Computed values

* Pt-Sn compound PtSn [Pm-3m]: SevenNet-l3i5 (machine-learned potential) bulk modulus 116 GPa
* MgZnSn2O6 (magnesium zinc tin oxide) [Cm]: rigid-ion Morse (force field) bulk modulus 91 GPa
* NaFeP2S7 [C2]: PET-OMat-S (machine-learned potential) bulk modulus 16 GPa
* Ir4GeSi3 [R3]: SevenNet-0 (machine-learned potential) bulk modulus 224 GPa
* Mg2ZrGeO6 [R3]: MACE-MPA-0 (machine-learned potential) bulk modulus 137 GPa
* rock-salt YN [Fm-3m]: MACE-MPA-0 (machine-learned potential) bulk modulus 158 GPa
* Mg2SnSiN4 [I-4]: PET-OMat-S+D3(BJ) (machine-learned potential) bulk modulus 149 GPa
* LiPtIn2 [Fm-3m]: vdW-DF bulk modulus 67 GPa